Compound  Space group  Functional  Remark  Formation enthalpy [eV per atom]  lab value
PbVF6  R-3m  revTPSS  doubtful: it includes the strain energy of another functional's geometry  -2.60  -
KBrF2  R-3m  HSE06  -  -1.83  -
Yb2NiPdSb2  P-4m2  mBEEF  doubtful  -0.89  -
Ni9ZnSn2  P4/mmm  PBEsol  -  -0.19  -
zinc nitride (Zn3N2)  P-3m1  LDA  -  0.07  Zn3N2 (cubic D5_3 type, Ia-3): formation enthalpy = -22.2 kJ/mol (298 K)
Li2BaSiSe4  I-42m  SG4  -  -1.20  -
InLaAu2Zn2  C2/m  r2SCAN  -  -0.53  -
LuScSb  I4/mmm  r2SCAN  -  -0.88  -
Al2B5N4P3  Imm2  PBEsol  -  -0.41  -
Sr3As2  R-3c  PBEsol  -  -1.07  Sr3As2 (phase not stated): formation enthalpy = -147.3 kcal/mol (298 K)
MnPtSe4  C2/m  rev-vdW-DF2  -  -0.38  -
Mo2ReS3Se3  Cm  HSE06+D3(BJ)  doubtful: it includes the strain energy of another functional's geometry  -0.68  -
Zn2Hg2SSe3  P3m1  r2SCAN  -  -0.52  -
Nb6GaSn  Pm-3  SCAN  -  -0.24  -
LuVN2  P63/mmc  HSE06  doubtful: it includes the strain energy of another functional's geometry  -1.39  -
Ta2Nb2GeP7  P1  PET-OMat-S (machine-learned potential)  -  -0.57  -
Co6In5Al  Cmmm  MACE-MPA-0 (machine-learned potential)  -  0.04  -
LaZnPTe  R-3m  vdW-DF-C09  doubtful: it includes the strain energy of another functional's geometry  -0.83  -
WCo3  P-6m2  PBEsol  -  0.22  -
ZnAl4Sb4S  R3m  PBEsol  -  -0.22  -
SrLaAsSe  C2  HSE06  -  -1.97  -
Pd4In3Sn3  P3m1  r2SCAN  -  -0.43  -
BaVMnP2  C2  MACE-MPA-0 (machine-learned potential)  -  -0.80  -
Zr6CrAs2  P-62m  MS-PBEl  -  -0.61  -